Calculated properties

formula, space group, system, method, density of states N(E) averaged over approximately E_F ± 0.4 eV [states/eV per atom]
Ir4AgRh2, "Amm2, orthorhombic", -, r²SCAN+SOC, 1.100
Cu8Al3, "C2/m, monoclinic", "Al-site Pb (Pb_Al) (next to 1 Al and 11 Cu), 11.1% Pb", hybrid DFT (HSE06), 0.214